First-principles data

Crystal  Space group  System  Theory  Theoretical band gap [eV]
cubic TiIn7  Fm-3m  -  HSE06  0.0
tetragonal Ba2Ag4InPb3  P-4m2  -  HSE06  0.0
monoclinic AlBiS2  P2/c  -  LDA  0.0
Ga4AlAs3Sb2  Imm2  at 0.5 GPa  HLE16  0.4
orthorhombic C2N2Se  Cmce  at 6 GPa  r²SCAN+D3(BJ)  3.2
orthorhombic SnGe3Se4  Pmmm  -  r²SCAN  0.0
rhombohedral Li2MgHgN2  R3m  -  HSEsol  0.4
monoclinic Zr2Ni2Cu  C2/c  -  HISS  0.0